Computed values

Si(111) with adsorbed H covering the rest of the surface, band of the symmetric Si-Cl stretch of Cl bonded to Si (mixed with the Si-Si stretch of SiH bonded to two Cl and Si; one mode per cell) at the reacting site after the step SiHCl3(g) → SiHCl2* + Cl* (at two neighbouring top atoms (bare Si and bare Si)), simulation cell of 1.2 nm²; r2SCAN+rVV10 (remark: the product may have lower forms); mean length of the stretching bonds 2.051 Å; Cartesian force constant between the bond's two atoms (along the bond) 14.7 eV/Å²; share of the named motion in the band 67 %